α-stannous oxide, substitutional chromium on the tin site, under the most favourable growth conditions for the dopant, Δμ_Cr = -1.87 eV and Δμ_Sn = 0 eV relative to the elemental phases by r2SCAN+rVV10 with HSE06 band edges (remark: an unsure finite-size correction; not checked against measurements) => formation energy at the VBM for charge state 0 1.43 eV, ΔHf (EF = E_VBM + Eg/2) 1.43 eV
monoclinic hafnia [P2_1/c, No. 14], substitutional silicon on the oxygen site, Wyckoff position 4e, coordinated by 3 Hf and 1 O at 2.19 Å on average, Δμi = 0 for all elements (elemental references) by HSE06 (remark: an unsure finite-size correction; not checked against measurements) => formation energy at the VBM for charge state +6 -10.17 eV
zinc-blende AlP [F-43m], Sn on P's site, in the growth that favours it most, with chemical potentials relative to the elements of 0 eV for Sn and -1.49 eV for P by r2SCAN with HSE06 band edges (remark: not checked against measurements) => formation energy at the VBM for charge state +2 1.15 eV, formation energy at the VBM for charge state +1 1.28 eV, formation energy at the VBM for charge state 0 2.06 eV, formation energy at the VBM for charge state -1 3.38 eV, ΔHf (EF = E_VBM + Eg/2) 2.06 eV
zirconium dioxide [Pca2_1, No. 29], substitutional bismuth on the zirconium site, under the most favourable growth conditions for the dopant, Δμ_Bi = -1.56 eV and Δμ_Zr = -8.99 eV relative to the elemental phases by r2SCAN with HSE06 band edges (remark: not checked against measurements) => formation energy at the VBM for charge state +1 -0.61 eV, formation energy at the VBM for charge state 0 1.39 eV, formation energy at the VBM for charge state -1 3.30 eV, ΔHf (EF = E_VBM + Eg/2) 0.55 eV
C [Fd-3m], Cl on C's site, in the growth that favours it most, with chemical potentials relative to the elements of -1.2 eV for Cl and 0.12 eV for C by r2SCAN with HSE06 band edges (remark: not checked against measurements) => formation energy at the VBM for charge state +1 13.74 eV, formation energy at the VBM for charge state 0 16.37 eV, formation energy at the VBM for charge state -1 20.12 eV, formation energy at the VBM for charge state -2 25.36 eV, ΔHf (EF = E_VBM + Eg/2) 16.37 eV
zinc-blende GeSi, substitutional magnesium on the germanium site, under the most favourable growth conditions for the dopant, Δμ_Mg = -0.53 eV and Δμ_Ge = 0 eV relative to the elemental phases by r2SCAN with HSE06 band edges (remark: the defect may not keep this charge in a larger cell; not checked against measurements) => formation energy at the VBM for charge state +1 3.30 eV
4H-SiC [P63mc], Na on C's site, on the 2b site with 4 Si neighbours at a mean 1.88 Å, in the growth that favours it most, with chemical potentials relative to the elements of -0.14 eV for Na and -0.59 eV for C by r2SCAN with HSE06 band edges (remark: a lower state may be missing; not converged with the cell's size; not checked against measurements) => formation energy at the VBM for charge state +1 7.09 eV
AlAs4In3 [P-43m, No. 215], interstitial titanium, alloy with ordered site occupancies, growth conditions best suited to forming the defect, μ_Ti − μ_Ti(elemental) = -1.46 eV by r2SCAN+rVV10 with HSE06 band edges (remark: a lower state may be missing; an unsure finite-size correction; not checked against measurements) => formation energy at the VBM for charge state +4 0.68 eV
wurtzite beryllia [P6_3mc, No. 186], substitutional tantalum on the beryllium site, under the most favourable growth conditions for the dopant, Δμ_Ta = 0 eV and Δμ_Be = -1.59 eV relative to the elemental phases by r2SCAN with HSE06 band edges (remark: not converged with the cell's size; not checked against measurements) => formation energy at the VBM for charge state +1 1.58 eV, formation energy at the VBM for charge state 0 8.41 eV, formation energy at the VBM for charge state -1 15.98 eV, formation energy at the VBM for charge state -2 24.23 eV, ΔHf (EF = E_VBM + Eg/2) 6.37 eV
c-indium(III) oxide, interstitial palladium, optimal growth conditions for doping, Pd at 0 eV on a chemical-potential scale where the pure element is 0 by r2SCAN with HSE06 band edges (remark: a lower state may be missing; not checked against measurements) => formation energy at the VBM for charge state +2 -0.67 eV, formation energy at the VBM for charge state +1 1.34 eV, formation energy at the VBM for charge state 0 3.88 eV, ΔHf (EF = E_VBM + Eg/2) 1.94 eV
hexagonal La2O3 [P-3m1], N on O's site, on the 1a site with 6 La + 6 O neighbours at a mean 2.94 Å, in the growth that favours it most, with chemical potentials relative to the elements of -1.03 eV for N and -4.79 eV for O by r2SCAN with HSE06 band edges (remark: not checked against measurements) => formation energy at the VBM for charge state +3 -3.51 eV, formation energy at the VBM for charge state +2 -2.00 eV, formation energy at the VBM for charge state 0 1.50 eV, formation energy at the VBM for charge state -1 3.80 eV, ΔHf (EF = E_VBM + Eg/2) 1.16 eV
ferroelectric lithium tantalate, substitutional magnesium on the lithium site, under the most favourable growth conditions for the dopant, Δμ_Mg = -1.68 eV and Δμ_Li = -1.47 eV relative to the elemental phases by r2SCAN with HSE06 band edges (remark: not checked against measurements) => formation energy at the VBM for charge state +1 -4.31 eV, formation energy at the VBM for charge state 0 0.86 eV, ΔHf (EF = E_VBM + Eg/2) -1.59 eV